Within optB88-vdW//rev-vdW-DF2, the reaction Rh(CH2CHCH2)(CO)* → Rh(CO)* + CH2CHCH2* on Rh(100) (remark: the same calculation in rev-vdW-DF2 missed its lab check) is found to have a forward barrier E<sub>a</sub>,fwd, referenced to the adsorbed reactant of 0.19 eV.